Calculated properties

Pd₇In in I4/mmm, +3% uniaxial strain along [100]; DFT-LDA; DOS near EF (about ±0.2 eV): 1.300 states/eV per atom
ordered FrCs₀.₅K₁.₅I₃ in C2/m; DFT (PBEsol) (remark: without LO-TO splitting); highest-frequency Γ mode without LO–TO splitting: 104 cm^-1
Ba2PSbO6 in Fm-3m; r2SCAN meta-GGA; formation energy per atom: -2.3 eV per atom
Pd4Ag3 in I4/mmm, on the lattice of Au4Ag3; PET-OMat-S (machine-learned potential); lowest optical phonon frequency at Γ (imaginary shown as negative): 36.62 cm^-1